When the Cu_2 cluster on a 1T-HfS2 monolayer (unreacted adsorbed state) is calculated with rev-vdW-DF2 (remark: the same calculation in r2SCAN+rVV10 missed its lab check), the energy of the heaped or upright form less the flat-lying form is 0.78 eV.
When a 4-atom Ir cluster on the bare TiN(100) surface (unreacted adsorbed state) is calculated with RPBE (remark: the same calculation in r2SCAN+rVV10 missed its lab check), the energy of the heaped or upright form less the flat-lying form is -1.13 eV.
When a 4-atom Ir cluster on α-cristobalite SiO2(101) with 4.9 F per nm² (unreacted with the surface) is calculated with DFT-PBEsol (remark: the same calculation in r2SCAN+rVV10 missed its lab check; rests on an intact structure that is metastable against reacting with the surface; the flat form isn't level), the energy of the heaped or upright form less the flat-lying form is -1.86 eV.
We ran r2SCAN+rVV10 on Ir(111)-supported Cu3 cluster (unreacted adsorbed state) (remark: this method missed its lab check) and found that its energy of the heaped or upright form less the flat-lying form is 1.54 eV.
We ran rev-vdW-DF2 on Mn_5 on single-layer WSe2 (unreacted adsorbed state) (remark: the same calculation in r2SCAN+rVV10 missed its lab check; the program warned about an electronic state; its magnetic state differs between methods) and found that its energy of the heaped or upright form less the flat-lying form is -1.08 eV.
We ran RPBE on Pt_6 cluster on the clean distorted cubic TaN(100) surface (unreacted adsorbed state) (remark: the same calculation in r2SCAN+rVV10 missed its lab check; the thin slab's layers came apart, and that gain counts as binding; a soft, vacancy-free slab, unlike the real crystal) and found that its energy of the heaped or upright form less the flat-lying form is 1.14 eV.
When a 5-atom Ir cluster on bare AlN(10-10) (unreacted with the surface) is calculated with DFT-PBEsol (remark: the same calculation in r2SCAN+rVV10 missed its lab check; a larger cell may hold a lower, longer shape), the energy of the heaped or upright form less the flat-lying form is -0.33 eV.
We ran r2SCAN+rVV10 on Sb_2 on single-layer WS2 (unreacted adsorbed state) (remark: this method missed its lab check) and found that its energy of the heaped or upright form less the flat-lying form is 0.07 eV.
We ran r2SCAN+rVV10 on a 6-atom Au cluster on Al(111) (unreacted with the surface) (remark: this method missed its lab check; a larger cell may hold a lower, longer shape) and found that its energy of the heaped or upright form less the flat-lying form is 0.41 eV.
When a 4-atom Mn cluster on the bare GaN(10-10) surface (unreacted adsorbed state) is calculated with HSE06+D3(BJ)//r2SCAN+rVV10 (remark: the same calculation in r2SCAN+rVV10 missed its lab check; a much lower form may have been missed; the flat form isn't level), the energy of the heaped or upright form less the flat-lying form is 1.32 eV.
We ran HSE06+D3(BJ)//r2SCAN+rVV10 on Ru_2 on single-layer MoS2 (unreacted adsorbed state) (remark: the same calculation in r2SCAN+rVV10 missed its lab check; a much lower form may have been missed; rests on an intact structure that is metastable against reacting with the surface; the program warned about an electronic state) and found that its energy of the heaped or upright form less the flat-lying form is 1.87 eV.
When a 4-atom Ru cluster on β-Si3N4(10-10) with 4.5 NH2 and 4.5 NH per nm² (unreacted with the surface) is calculated with DFT-PBEsol (remark: the same calculation in r2SCAN+rVV10 missed its lab check; may include a change of the surface itself), the energy of the heaped or upright form less the flat-lying form is -1.08 eV.
We ran r2SCAN+rVV10 on a 6-atom In cluster on monolayer h-BN (unreacted with the surface) (remark: this method missed its lab check) and found that its energy of the heaped or upright form less the flat-lying form is -0.29 eV.
When a 4-atom tantalum nucleus on the graphene surface (unreacted adsorbed state) is calculated with r2SCAN+rVV10 (remark: this method missed its lab check), the energy of the heaped or upright form less the flat-lying form is -1.07 eV.
We ran r2SCAN+rVV10 on a 5-atom Co cluster on the bare ZrN(100) surface (unreacted adsorbed state) (remark: this method missed its lab check; the flat form isn't level) and found that its energy of the heaped or upright form less the flat-lying form is -0.91 eV.
When Ru(0001)-supported Zn6 cluster (unreacted adsorbed state) is calculated with RPBE (remark: the same calculation in r2SCAN+rVV10 missed its lab check; a larger cell may hold a lower, longer shape), the energy of the heaped or upright form less the flat-lying form is 0.80 eV.